[r2SCAN] K2SnO3 in Pnma: relative Sn-s weight at the conduction band edge = 12.8 %